Relaxed structures from a DFT study of interstitial Na at the Te core of the 30° Shockley partial in CdTe (F-43m)

They can include metastable forms and reference structures, such as a clean host or a free molecule. Learned potentials proposed many of the starting structures, and made any amorphous part.

The defect in the dipole's cell (Cd288NaTe288, charge +3), relaxed in r2SCAN:
577
Lattice="24.8616 -22.7179 1.0841 23.4425 22.7179 -1.3517 0 0 18.5481" pbc="T T T"
Cd 33.167 11.85 -0.657
Cd 17.095 11.767 -0.56
Te 17.13 14.621 -0.554
Te 27.871 7.08 -0.457
Cd 22.484 7.997 -0.452
Cd 30.529 8.05 -0.529
Te 22.472 10.837 -0.492
Te 30.508 10.88 -0.547
Cd 25.149 11.794 -0.491
Te 25.178 14.634 -0.462
Cd 19.822 15.551 -0.473
Cd 27.849 15.603 -0.502
Cd 27.945 4.25 -0.361
Te 19.89 18.4 -0.389
Te 27.921 18.442 -0.415
Cd 22.582 19.363 -0.37
Te 22.842 -0.493 -0.098
Te 30.881 -0.504 -0.136
Cd 25.509 0.462 -0.134
Cd 33.494 0.519 -0.134
Te 28.435 -4.266 0.073
Cd 23.026 -3.325 0.097
Cd 31.112 -3.34 0.107
Te 20.351 -4.263 0.203
Te 36.629 -4.205 0.201
Cd 17.579 0.512 0.155
Cd 20.439 -7.102 0.275
Cd 36.606 -7.086 0.311
Te 17.756 -8.014 0.424
Cd 12.399 -7.13 0.637
Cd 15.059 -3.369 0.637
Cd 39.339 -3.387 0.607
Te 12.401 -4.298 0.744
Te 9.725 -8.04 0.752
Te 47.604 -0.511 0.85
Cd 7.146 -3.294 0.867
Te 39.599 -0.51 0.912
Cd 12.631 0.536 0.91
Cd 44.953 0.455 0.916
Te 7.346 -0.454 0.984
Cd 4.669 0.492 1.066
Te 15.173 -0.604 1.164
Te 4.871 3.324 1.302
Cd 7.562 4.272 1.299
Cd 39.95 4.365 1.323
Te 12.968 3.326 1.371
Te 7.642 7.113 1.404
Te 39.924 7.169 1.412
Cd 10.33 8.047 1.476
Cd 37.24 0.754 1.568
Te 37.248 3.51 1.635
Cd 34.53 8.115 1.63
Cd 13.065 11.808 1.62
Cd 15.706 4.129 1.706
Te 15.732 6.992 1.71
Te 34.525 10.932 1.651
Te 31.89 7.113 1.785
Cd 18.417 7.958 1.813
Te 18.433 10.809 1.765
Te 26.495 10.858 1.828
Cd 21.117 11.761 1.825
Cd 29.163 11.822 1.776
Te 21.155 14.608 1.845
Te 29.178 14.658 1.813
Te 21.251 3.278 1.925
Cd 31.933 4.291 1.866
Te 23.845 7.069 1.873
Cd 26.518 8.023 1.86
Cd 23.835 15.57 1.858
Te 23.905 18.412 1.942
Cd 26.581 19.393 1.907
Te 29.303 3.293 1.961
Cd 23.928 4.238 1.966
Te 26.888 -0.497 2.179
Te 34.872 -0.5 2.197
Cd 29.537 0.471 2.167
Cd 21.604 0.474 2.261
Cd 24.395 -18.458 2.436
Te 24.403 -4.273 2.401
Te 32.501 -4.253 2.438
Cd 27.073 -3.328 2.38
Te 18.96 -0.508 2.434
Te 21.717 -19.436 2.514
Te 24.47 -15.623 2.529
Cd 27.148 -14.661 2.485
Te 27.178 -11.821 2.524
Cd 29.858 -10.878 2.52
Te 29.856 -8.032 2.493
Cd 24.474 -7.11 2.502
Cd 32.54 -7.111 2.532
Cd 35.194 -3.367 2.483
Cd 19.175 -14.65 2.624
Te 35.234 -11.822 2.584
Cd 21.833 -10.889 2.584
Te 21.801 -8.056 2.572
Te 37.95 -8.044 2.646
Cd 19.067 -3.343 2.559
Te 19.155 -11.828 2.671
Cd 16.442 -7.171 2.803
Cd 40.649 -7.154 2.845
Cd 13.767 -10.884 2.865
Te 13.756 -8.058 2.936
Te 16.431 -4.342 2.896
Te 40.706 -4.291 2.924
Cd 43.42 -3.374 3.014
Cd 8.399 -7.088 3.081
Cd 11.118 -3.296 3.081
Te 8.45 -4.253 3.182
Te 11.291 -0.455 3.234
Te 43.602 -0.526 3.224
Cd 40.99 0.504 3.236
Cd 8.625 0.509 3.341
Te 3.299 -0.482 3.361
Cd 0.636 0.47 3.437
Te 8.897 3.333 3.63
Te 41.182 3.308 3.625
Cd 11.597 4.267 3.687
Cd 38.581 8.086 3.747
Te 11.672 7.103 3.807
Te 35.892 7.201 3.938
Cd 35.853 4.403 3.968
Cd 14.38 7.978 4.007
Te 14.403 10.835 3.951
Cd 33.167 11.843 3.978
Te 17.131 3.171 4.091
Te 19.782 7.012 4.138
Cd 30.535 8.05 4.107
Te 22.462 10.82 4.145
Te 30.507 10.879 4.089
Cd 17.092 11.766 4.075
Cd 25.138 11.783 4.147
Te 17.127 14.62 4.082
Cd 27.834 15.595 4.135
Te 33.279 3.318 4.192
Cd 19.829 4.167 4.215
Te 27.876 7.086 4.178
Cd 22.465 7.977 4.185
Te 25.164 14.624 4.175
Cd 19.819 15.55 4.162
Te 19.885 18.399 4.247
Te 27.889 18.434 4.222
Te 25.305 3.292 4.289
Cd 27.961 4.258 4.273
Cd 22.575 19.364 4.265
Te 22.971 -0.509 4.545
Te 30.879 -0.503 4.505
Cd 25.612 0.476 4.511
Cd 33.493 0.514 4.505
Te 25.707 -19.415 4.749
Cd 28.388 -18.441 4.705
Te 28.434 -4.264 4.709
Cd 23.099 -3.342 4.738
Cd 31.112 -3.34 4.743
Cd 20.426 -18.457 4.84
Te 28.478 -15.603 4.8
Cd 31.16 -14.651 4.804
Te 31.205 -11.806 4.842
Cd 25.835 -10.884 4.843
Te 25.818 -8.044 4.823
Cd 28.495 -7.107 4.806
Te 20.446 -4.32 4.834
Te 36.627 -4.203 4.838
Cd 17.605 0.448 4.754
Te 20.47 -15.629 4.937
Cd 23.149 -14.67 4.853
Te 23.158 -11.835 4.9
Cd 33.892 -10.873 4.899
Te 33.913 -8.016 4.862
Cd 20.482 -7.153 4.914
Cd 36.603 -7.084 4.949
Cd 17.824 -10.97 5.019
Te 17.829 -8.148 5.054
Te 15.119 -11.814 5.168
Cd 39.339 -3.387 5.244
Cd 12.404 -7.153 5.265
Cd 15.09 -3.521 5.257
Te 9.725 -8.049 5.387
Te 12.398 -4.318 5.38
Cd 7.109 -3.3 5.503
Te 47.6 -0.509 5.48
Te 7.239 -0.459 5.616
Te 39.604 -0.511 5.552
Cd 12.424 0.543 5.623
Cd 44.949 0.457 5.552
Cd 4.581 0.504 5.698
Te 4.849 3.331 5.942
Cd 7.537 4.291 5.942
Te 15.037 -0.678 5.996
Te 12.977 3.3 6.014
Cd 39.95 4.357 5.962
Te 7.632 7.127 6.043
Te 39.925 7.161 6.052
Cd 10.326 8.042 6.127
Cd 37.242 0.748 6.202
Te 37.248 3.504 6.274
Te 15.726 6.983 6.338
Cd 34.528 8.106 6.268
Te 34.519 10.922 6.288
Cd 13.063 11.807 6.258
Cd 15.733 4.123 6.359
Te 31.888 7.11 6.424
Cd 18.413 7.952 6.442
Te 18.429 10.803 6.398
Cd 29.16 11.814 6.413
Te 29.166 14.648 6.448
Te 21.268 3.282 6.549
Cd 31.935 4.289 6.505
Te 23.847 7.072 6.507
Cd 26.521 8.023 6.496
Te 26.491 10.856 6.464
Cd 21.113 11.757 6.46
Te 21.149 14.604 6.481
Cd 23.828 15.567 6.495
Cd 26.564 19.392 6.547
Te 29.305 3.293 6.6
Cd 23.944 4.242 6.592
Te 23.891 18.409 6.58
Te 34.872 -0.5 6.838
Cd 21.696 0.493 6.849
Cd 29.555 0.473 6.821
Te 19.079 -0.569 6.944
Te 26.908 -0.494 6.855
Cd 27.095 -3.327 7.029
Cd 24.388 -18.453 7.073
Cd 27.142 -14.657 7.121
Te 29.851 -8.029 7.132
Te 24.429 -4.277 7.066
Te 32.498 -4.251 7.077
Cd 35.192 -3.366 7.121
Te 21.71 -19.433 7.154
Te 24.463 -15.618 7.169
Te 27.171 -11.817 7.164
Te 35.232 -11.825 7.225
Cd 21.838 -10.899 7.233
Cd 29.852 -10.875 7.157
Te 21.817 -8.067 7.236
Cd 24.487 -7.115 7.152
Cd 32.535 -7.108 7.171
Cd 19.139 -3.404 7.164
Cd 19.182 -14.673 7.277
Te 19.165 -11.855 7.342
Te 37.948 -8.045 7.283
Cd 16.472 -7.345 7.394
Te 16.549 -4.522 7.417
Cd 13.762 -10.907 7.501
Cd 40.649 -7.155 7.482
Te 13.752 -8.081 7.569
Te 40.706 -4.292 7.562
Cd 8.387 -7.11 7.713
Cd 43.42 -3.374 7.653
Cd 11.077 -3.346 7.708
Te 8.412 -4.277 7.809
Te 11.064 -0.497 7.855
Te 43.608 -0.526 7.865
Cd 40.995 0.503 7.878
Te 3.269 -0.483 8.014
Cd 8.443 0.556 7.974
Cd 0.61 0.471 8.08
Te 8.885 3.35 8.266
Te 41.182 3.308 8.268
Cd 11.615 4.236 8.339
Te 11.673 7.077 8.45
Cd 38.583 8.085 8.385
Cd 35.854 4.403 8.607
Te 35.894 7.201 8.577
Cd 14.379 7.967 8.642
Te 14.402 10.826 8.585
Cd 33.171 11.85 8.615
Te 17.206 3.23 8.71
Cd 30.535 8.052 8.746
Te 30.512 10.881 8.725
Cd 17.09 11.761 8.71
Te 17.126 14.615 8.718
Te 15.091 -0.686 8.821
Te 33.28 3.317 8.833
Cd 19.89 4.218 8.849
Te 19.801 7.051 8.77
Te 27.876 7.085 8.816
Cd 22.486 7.997 8.822
Te 22.468 10.836 8.782
Cd 25.145 11.79 8.785
Te 25.162 14.629 8.811
Cd 19.818 15.548 8.801
Cd 27.832 15.594 8.772
Te 25.3 3.293 8.927
Cd 27.958 4.257 8.91
Te 19.885 18.397 8.886
Te 27.88 18.432 8.858
Cd 22.576 19.363 8.909
Te 22.928 -0.497 9.206
Te 30.884 -0.502 9.16
Cd 17.721 0.473 9.175
Cd 25.578 0.475 9.165
Cd 33.499 0.515 9.151
Cd 28.372 -18.434 9.346
Te 25.695 -19.415 9.387
Te 28.471 -15.597 9.438
Cd 31.153 -14.644 9.446
Te 28.437 -4.263 9.365
Cd 23.101 -3.329 9.382
Cd 31.115 -3.339 9.388
Cd 20.426 -18.457 9.487
Cd 23.148 -14.668 9.499
Te 31.203 -11.801 9.479
Cd 25.835 -10.883 9.489
Cd 33.891 -10.87 9.536
Te 25.819 -8.043 9.479
Te 33.912 -8.014 9.498
Cd 28.497 -7.107 9.451
Te 20.447 -4.307 9.5
Te 36.627 -4.203 9.475
Te 20.471 -15.629 9.598
Te 23.158 -11.832 9.556
Cd 20.477 -7.142 9.559
Cd 36.603 -7.084 9.586
Cd 15.113 -3.507 9.61
Cd 17.826 -10.965 9.682
Te 17.827 -8.143 9.725
Te 15.122 -11.815 9.807
Cd 12.413 -7.124 9.896
Cd 39.339 -3.387 9.882
Te 9.736 -8.04 10.017
Te 12.426 -4.287 9.992
Cd 7.099 -3.308 10.137
Te 47.605 -0.511 10.136
Cd 12.512 0.507 10.062
Te 39.604 -0.51 10.19
Cd 44.953 0.452 10.197
Te 7.189 -0.468 10.279
Cd 4.543 0.509 10.355
Te 13.047 3.239 10.631
Te 4.843 3.334 10.576
Cd 7.532 4.295 10.584
Cd 39.953 4.366 10.603
Te 7.63 7.131 10.681
Te 39.926 7.17 10.694
Cd 10.327 8.041 10.761
Cd 37.248 0.755 10.855
Te 37.25 3.511 10.915
Cd 34.529 8.114 10.904
Te 34.525 10.931 10.924
Cd 13.065 11.804 10.892
Cd 15.788 4.123 10.992
Te 15.735 6.984 10.97
Te 18.432 10.811 11.036
Cd 29.164 11.819 11.049
Cd 31.93 4.29 11.143
Te 23.85 7.07 11.145
Te 31.889 7.112 11.062
Cd 18.418 7.96 11.079
Cd 26.522 8.023 11.134
Te 26.496 10.857 11.101
Cd 21.116 11.763 11.099
Te 21.153 14.609 11.12
Te 29.175 14.654 11.081
Cd 23.833 15.569 11.136
Te 21.261 3.287 11.192
Te 29.3 3.294 11.24
Cd 23.938 4.237 11.232
Te 23.901 18.412 11.221
Cd 26.576 19.391 11.193
Te 26.88 -0.493 11.506
Te 34.879 -0.498 11.481
Cd 21.542 0.472 11.478
Cd 29.531 0.473 11.464
Te 18.883 -0.505 11.557
Cd 24.388 -18.455 11.716
Te 24.406 -4.265 11.724
Te 32.503 -4.25 11.719
Cd 27.078 -3.325 11.676
Te 21.712 -19.437 11.798
Te 24.467 -15.621 11.811
Cd 27.144 -14.658 11.766
Te 27.176 -11.819 11.805
Cd 29.856 -10.876 11.799
Te 29.857 -8.03 11.773
Cd 24.474 -7.103 11.798
Cd 32.539 -7.106 11.81
Cd 35.197 -3.366 11.76
Cd 19.07 -3.337 11.775
Cd 19.178 -14.647 11.93
Te 35.234 -11.828 11.858
Cd 21.831 -10.879 11.88
Te 21.8 -8.045 11.894
Te 37.95 -8.048 11.918
Te 19.156 -11.825 12.015
Cd 16.445 -7.183 12.004
Te 16.434 -4.352 11.953
Cd 13.766 -10.884 12.131
Cd 40.649 -7.157 12.119
Te 13.757 -8.057 12.198
Te 40.706 -4.294 12.198
Cd 8.396 -7.098 12.341
Cd 43.42 -3.376 12.292
Cd 11.099 -3.295 12.329
Te 8.439 -4.264 12.429
Te 11.188 -0.455 12.389
Te 43.605 -0.529 12.506
Cd 40.995 0.505 12.515
Cd 8.546 0.532 12.558
Te 3.287 -0.485 12.69
Cd 0.626 0.467 12.736
Te 8.908 3.34 12.884
Te 41.184 3.31 12.905
Cd 11.638 4.212 12.935
Cd 38.586 8.111 13.022
Te 11.685 7.061 13.067
Cd 35.854 4.416 13.244
Te 35.898 7.215 13.215
Te 14.405 10.827 13.221
Cd 14.384 7.968 13.273
Cd 17.092 11.764 13.349
Cd 33.166 11.845 13.251
Te 17.201 3.254 13.365
Te 19.804 7.06 13.408
Cd 30.53 8.047 13.383
Te 22.474 10.841 13.419
Te 30.507 10.877 13.363
Cd 25.152 11.796 13.421
Te 17.128 14.618 13.356
Te 25.177 14.635 13.449
Cd 19.82 15.55 13.439
Cd 27.849 15.602 13.409
Te 33.281 3.323 13.469
Cd 19.882 4.226 13.489
Te 27.872 7.079 13.455
Cd 22.49 8.003 13.458
Te 19.889 18.399 13.525
Te 27.916 18.44 13.495
Cd 22.581 19.361 13.548
Te 14.951 -0.649 13.595
Te 25.285 3.287 13.569
Cd 27.945 4.248 13.55
Te 22.827 -0.486 13.837
Te 30.881 -0.501 13.792
Cd 25.497 0.463 13.797
Cd 33.495 0.52 13.786
Cd 17.506 0.464 13.857
Te 25.703 -19.418 14.026
Cd 28.38 -18.44 13.989
Te 28.436 -4.264 14.001
Cd 23.033 -3.317 14.023
Cd 31.113 -3.338 14.025
Cd 20.427 -18.454 14.126
Te 28.477 -15.603 14.079
Cd 23.151 -14.665 14.137
Cd 31.158 -14.649 14.089
Te 31.208 -11.805 14.117
Cd 25.839 -10.882 14.127
Te 25.821 -8.043 14.113
Te 33.917 -8.015 14.134
Cd 28.498 -7.107 14.088
Te 20.355 -4.248 14.136
Te 36.63 -4.206 14.113
Te 20.474 -15.625 14.236
Te 23.162 -11.83 14.19
Cd 33.894 -10.87 14.17
Cd 20.438 -7.088 14.198
Cd 36.607 -7.087 14.223
Cd 15.041 -3.399 14.224
Cd 17.798 -10.851 14.322
Te 15.12 -11.786 14.444
Te 17.759 -8.015 14.367
Cd 12.393 -7.139 14.521
Cd 39.341 -3.387 14.518
Te 12.394 -4.308 14.616
Te 9.72 -8.046 14.652
Cd 12.607 0.525 14.682
Cd 7.141 -3.298 14.769
Te 39.602 -0.51 14.824
Te 47.604 -0.514 14.78
Cd 44.953 0.451 14.836
Te 7.317 -0.459 14.915
Cd 4.648 0.494 14.998
Te 4.869 3.327 15.209
Cd 7.56 4.278 15.212
Cd 39.953 4.373 15.237
Te 13.015 3.286 15.28
Te 7.643 7.118 15.316
Te 39.926 7.178 15.327
Cd 10.337 8.038 15.376
Cd 37.245 0.76 15.475
Te 37.251 3.515 15.548
Cd 34.53 8.123 15.542
Cd 13.068 11.803 15.529
Cd 15.749 4.154 15.614
Te 15.736 7.008 15.615
Te 34.527 10.941 15.563
Te 31.891 7.115 15.699
Cd 18.425 7.966 15.719
Te 18.436 10.817 15.674
Te 26.498 10.858 15.738
Cd 21.12 11.766 15.736
Cd 29.166 11.824 15.687
Te 29.185 14.66 15.721
Te 21.242 3.289 15.838
Cd 31.928 4.292 15.779
Te 23.845 7.066 15.783
Cd 26.518 8.022 15.771
Te 21.159 14.613 15.756
Cd 23.84 15.572 15.771
Cd 26.593 19.391 15.824
Te 29.297 3.293 15.876
Cd 23.925 4.231 15.876
Te 23.915 18.414 15.856
Te 26.863 -0.495 16.114
Te 34.88 -0.497 16.111
Cd 21.474 0.476 16.142
Cd 29.516 0.471 16.088
Te 24.385 -4.264 16.338
Cd 27.061 -3.327 16.303
Te 18.769 -0.468 16.27
Te 21.717 -19.44 16.431
Cd 24.394 -18.459 16.353
Te 24.472 -15.625 16.445
Cd 27.149 -14.661 16.403
Te 27.182 -11.823 16.439
Cd 29.86 -10.878 16.435
Te 29.861 -8.033 16.407
Cd 24.466 -7.102 16.424
Cd 32.542 -7.108 16.445
Te 32.506 -4.252 16.352
Cd 35.198 -3.365 16.395
Cd 18.993 -3.313 16.446
Te 35.237 -11.829 16.49
Cd 21.828 -10.869 16.505
Te 21.788 -8.034 16.505
Cd 19.171 -14.623 16.552
Te 19.146 -11.798 16.62
Te 37.951 -8.048 16.556
Na 15.254 -0.943 16.646
Cd 16.388 -7.066 16.678
Te 16.297 -4.194 16.693
Cd 13.768 -10.865 16.773
Te 13.736 -8.035 16.842
Cd 40.65 -7.157 16.756
Te 40.706 -4.293 16.836
Cd 43.42 -3.376 16.928
Cd 8.408 -7.086 16.986
Cd 11.133 -3.307 16.974
Te 8.463 -4.25 17.078
Te 11.387 -0.462 17.075
Te 43.6 -0.529 17.141
Cd 40.99 0.506 17.149
Cd 8.693 0.503 17.215
Te 3.316 -0.485 17.304
Cd 0.651 0.467 17.363
Te 8.92 3.327 17.524
Te 41.183 3.311 17.537
Cd 11.619 4.264 17.575
Te 11.681 7.101 17.707
Cd 38.586 8.11 17.657
Te 35.898 7.214 17.849
Cd 35.854 4.415 17.878
Cd 14.388 7.978 17.924
Te 14.407 10.837 17.862
Te 17.169 3.245 18.004
Te 33.282 3.322 18.102
Cd 19.859 4.217 18.136
Te 19.798 7.052 18.051
Te 25.285 3.287 18.207
Cd 28.397 -18.446 18.62
Te 25.716 -19.418 18.661
Te 28.484 -15.608 18.714
Cd 31.166 -14.654 18.721
Te 25.82 -8.045 18.734
Cd 28.497 -7.108 18.718
Cd 20.427 -18.455 18.754
Te 20.473 -15.626 18.849
Cd 23.151 -14.668 18.765
Te 23.162 -11.833 18.81
Te 31.21 -11.81 18.754
Cd 25.839 -10.884 18.756
Cd 33.897 -10.875 18.804
Te 33.917 -8.018 18.771
Cd 17.795 -10.85 18.935
Te 15.12 -11.788 19.078
